{"formula": "Ba₂Ni₂Si", "sg": "R-3m, No. 166", "xc": "DFT-r2SCAN", "D_calc [g/cm^3]": 5.12, "energy above the convex hull of competing phases [meV atom⁻¹]": 33, "cohesive energy of the solid [eV atom⁻¹]": 3.94, "total DOS at the Fermi energy [per eV per atom]": 0.93}
{"formula": "Cr₇Mg₁₆N₂₄P", "sg": "Pm, No. 6", "xc": "DFT-r2SCAN", "D_calc [g/cm^3]": 3.33, "energy above the convex hull of competing phases [meV atom⁻¹]": 24, "cohesive energy of the solid [eV atom⁻¹]": 4.43}